HSE06 on r²SCAN geometries predicts that an O atom (bonded to 3 In and 1 Zn; 3.55 Å from the defect) at an O vacancy (charge +2; the missing O was bonded to 2 In and 2 Ga; nearest metals Ga at 2.2 Å, In at 2.3 Å, In at 2.5 Å, Ga at 2.8 Å and Zn at 3.3 Å) in amorphous InGaZnO_x (In/Ga/Zn molar ratio 4/1/1) (remark: such values missed their lab check; a learned potential made the glass; includes a lasting rearrangement of the glass) has a C_Q(¹⁷O) of 3.31 MHz.